Simulation summary

optB88-vdW predicts that VLuN<sub>2</sub> (P6<sub>3</sub>/mmc) (on the lattice of LuNbN2) (remark: doubtful: the gap is so narrow that the bands may be crossed or inverted) has a calculated smallest direct gap of 0.228 eV.
SevenNet-0 (machine-learned potential) gives Ni<sub>3</sub>IrGe<sub>2</sub>Si<sub>2</sub> (Amm2) (remark: doubtful: it relaxed to a cell whose proportions differ from the given one's by over 8%) an isotropic shear modulus μ (Hill approximation) of 26.37 GPa, an E<sub>Hill</sub> of 75.91 GPa, a Poisson's ratio (Hill) of 0.439, a polycrystalline longitudinal sound velocity of 5.183 km/s, a polycrystalline shear wave velocity of 1.709 km/s and a Debye temperature derived from elastic moduli of 245.6 K.
PBEsol gives La<sub>4</sub>PSbAs<sub>2</sub> (Cmmm) (-0.75% biaxial strain in the (001) plane) a calculated VBM–CBM gap of 0.00 eV.
PBEsol predicts that vanadyl phosphate (P4<sub>2</sub>/mbc) has a CBM effective mass of 2.47 m_e.
PBEsol gives GaHgMn<sub>4</sub>C<sub>2</sub> (P-6m2) (no spin) an atomic volume of 11.3 Å3/atom.
optPBE-vdW gives tantalum arsenide (I4<sub>1</sub>md) (+1% uniaxial strain along [100]) an atomic volume of 17.9 Å3/atom.
vdW-DF-cx gives TiSb<sub>2</sub>O<sub>6</sub>F<sub>2</sub> (P-3m1) a calculated VBM–CBM gap of 1.55 eV.
r2SCAN gives Ir<sub>3</sub>FeNb<sub>2</sub> (Cmmm) a density of 15.21 g/cm³, a mean NN distance of 2.694 Å, a cell length a of 3.939 Å, a b-axis lattice constant of 11.96 Å, a cell parameter along the c axis of 3.794 Å and a Nb-site bond length averaged over the 12 nearest neighbours of 2.784 Å.
PET-OMat-S (machine-learned potential) predicts that PbFeBe<sub>4</sub> (F-43m) has an E<sub>f</sub> of 0.28 eV/atom.
r2SCAN predicts that Ta<sub>3</sub>Ru (P2<sub>1</sub>/m) has a density of 15.83 g/cm³, a mean NN distance of 2.715 Å, a cell length a of 6.473 Å, a b-axis lattice constant of 3.223 Å, a cell parameter along the c axis of 6.475 Å and a β angle of the conventional unit cell of 90.49 degrees.
HSE06 gives Ag<sub>2</sub>Mn<sub>2</sub>AsS<sub>6</sub> (C2/c) (remark: doubtful: it includes the strain energy of another functional's geometry) an E<sub>f</sub> of -0.26 eV/atom.
MACE-MPA-0 (machine-learned potential) predicts that Ti<sub>2</sub>Al<sub>2</sub>O<sub>7</sub> (C2/m) has an atomic volume of 11.8 Å3/atom.
PBEsol gives Ag<sub>8</sub>VTi<sub>5</sub> (Cmmm) (+1.2% biaxial strain in the (001) plane) (remark: not the ground state) a cell length a of 4.688 Å, a b-axis lattice constant of 21.52 Å, a cell parameter along the c axis of 4.598 Å, a density of 8.255 g/cm³, a mean NN distance of 2.752 Å and a shortest Ti–neighbor distance in the first coordination shell of 2.737 Å.
LDA predicts that O1-nickel dioxide (P-3m1) (-0.8% uniaxial strain along [1-100]) (remark: doubtful: it relaxed to a cell whose proportions differ from the given one's by over 8%) has a hole effective mass m<sub>h</sub>* harmonically averaged over directions of 3.224 m_e, a strain energy E<sub>s</sub> of 0.678 meV per atom and a uniaxial stress σ (positive in tension) of -2.764 GPa.
optB88-vdW predicts that CaCu2O2 (I41/amd) has a CBM effective mass of 0.24 m_e.
r2SCAN predicts that Sc<sub>5</sub>AsTe<sub>4</sub> (Immm) has a density of 5.489 g/cm³, a mean NN distance of 2.839 Å, a cell length a of 4.073 Å, a b-axis lattice constant of 5.786 Å, a cell parameter along the c axis of 20.80 Å and a Te-site bond length averaged over the 6 nearest neighbours of 2.952 Å.
PBEsol gives ordered Al<sub>0.2</sub>Sc<sub>0.8</sub>N (I4/m) an isotropic shear modulus μ (Hill approximation) of 161.0 GPa, an E<sub>Hill</sub> of 387.5 GPa, an elastic tensor component C<sub>11</sub> of 421.7 GPa, an elastic tensor component C<sub>12</sub> of 120.0 GPa and an elastic tensor component C<sub>13</sub> of 116.6 GPa.
SevenNet-0 (machine-learned potential) predicts that Fe3Se3S (R-3m) has an E<sub>f</sub> of -0.24 eV/atom.
DD-RSH-CAM predicts that Sc<sub>2</sub>Sr<sub>2</sub>O<sub>5</sub> (P4/mmm) has a calculated smallest direct gap of 4.810 eV.
HSEsol gives Ta3TiC2Pb2 (P3m1) a mean density of states in a window of roughly ±0.2 eV centred on E<sub>F</sub> of 0.322 states/eV per atom.
r²SCAN+D3(BJ) gives C<sub>2</sub>H<sub>4</sub>Sb<sub>4</sub> (P2<sub>1</sub>/c) (-1% biaxial strain in the (010) plane) a mean density of states in a window of roughly ±0.4 eV centred on E<sub>F</sub> of 0.140 states/eV per atom, a strain energy E<sub>s</sub> of 0.682 meV per atom and a mean in-plane stress (negative in compression) of -0.632 GPa.
r²SCAN+D3(BJ) predicts that Pb<sub>4</sub>H<sub>6</sub>Cl<sub>10</sub>Si<sub>4</sub> (P-1) (at 1.5 GPa) has a CBM effective mass of 0.62 m_e.
PBEsol gives Zn2Cd2S3Se (Pmm2) an E<sub>f</sub> of -0.67 eV/atom.
PBEsol gives PbCu<sub>2</sub>Se<sub>2</sub>Te (Imm2) an atomic volume of 25.3 Å3/atom.